With PBEsol+SOC, we obtain for hexagonal CoMnGe a calculated electronic band gap of 0.0 eV.